First-principles data

| Formula | Space group | Case | Theory | Remark | Electron effective mass [mₑ] |
|---|---|---|---|---|---|
| SnSiGe₂O₈ | Imm2 | - | PBEsol | - | 0.25 |
| BiLi₂SbO₄ | Pmma | - | mBJ | - | 0.32 |
| Y2TaNbO8 | C2 | +0.75% uniaxial strain along [001] | r²SCAN | - | 3.41 |
| LuCsS₂ | R3̄m | - | vdW-DF | - | 0.48 |
| TiHfPb₂O₆ | Amm2 | - | PBEsol | doubtful | 0.77 |
| Hf3SnO8 | P-4m2 | at 12 GPa | PBE | - | 0.45 |
| VTaO₅ | P2₁/m | (010) in-plane biaxial strain of -3% | PBEsol | doubtful | 3.81 |
| MoW₃S₆Se₂ | P3m1 | [112̄0] axis strained by +3%, remaining dimensions unchanged | PBE+D3(BJ) | - | 0.63 |
| NbBiPb₂O₆ | Pmm2 | - | mBJ | - | 1.77 |
| lithium metathioborate | R3m | under 8 GPa | mBJ | - | 0.47 |
| AgBiCl4 | - | sheet, +1% uniaxial strain along a shortest lattice vector | PBE | doubtful | 0.65 |
| MgSiN2 | R3m | -3% biaxial strain in the (0001) plane | AM05 | - | 0.40 |
| W3MoO12 | I4mm | -3% biaxial strain in the (001) plane, other dimensions held | PBEsol | doubtful | 0.23 |
| TaKO₂S | P4mm | - | PBEsol | - | 0.50 |
| lithium hydroxide | P4/nmm | (001) in-plane biaxial strain of +2% | rev-vdW-DF2 | - | 0.66 |
| H2TeO4 | P212121 | on the lattice of H2SeO4 | rev-vdW-DF2 | - | 0.59 |
| Be₃HgS₂Se₂ | Pmm2 | (010) in-plane biaxial strain of +2% | PBEsol+D3(BJ) | - | 0.22 |
| TaSbO₅ | Cmmm | - | mBJ | - | 0.29 |
| ordered In₀.₅Al₁.₅O₃ | Cm | keeping the InGa₃O₆ lattice | LDA | - | 0.33 |
| calcite-type gallium borate | R3̄c | (101̄0) plane strained biaxially by +3%, remaining dimensions unchanged | mBJ | - | 0.53 |
| Ti₂SrCaO₆ | P4/mmm | under 6 GPa | PBEsol | - | 0.51 |
| Cd₇S₆Se | R3m | - | PBE | - | 0.10 |
| GeTi₃O₈ | P2/m | - | r²SCAN | - | 0.81 |
| Zr₂LaKO₆ | Fm3̄m | - | r²SCAN | - | 2.91 |
| ordered Sc₀.₅In₀.₅N | R3̄m | [0001] axis strained uniaxially by +3% | PBEsol | - | 0.61 |
| M'-type yttrium tantalate | - | (100) in-plane biaxial strain of +2% | PBEsol | doubtful: the differences between the cells may be largely numerical noise or rounding | 1.75 |
| YLa₅O₉ | Cm | (010) in-plane biaxial strain of -3.6% | PBEsol | - | 1.26 |
| SiS2-type beryllium chloride | - | (001) in-plane biaxial strain of +1.2% | rVV10 | - | 0.43 |
| Ga₂Sc₂YN₅ | Imm2 | - | LDA | - | 0.29 |
| SnMg₂SiO₆ | R3 | (0001) in-plane biaxial strain of +1.5% | PBE | - | 0.35 |
| Cu₅AgI₆ | Pm | [010] axis strained uniaxially by -0.75% | GFN1-xTB (tight binding) | - | 0.19 |
| aluminum niobate | P4̄m2 | under 5 GPa | PBEsol | doubtful | 0.71 |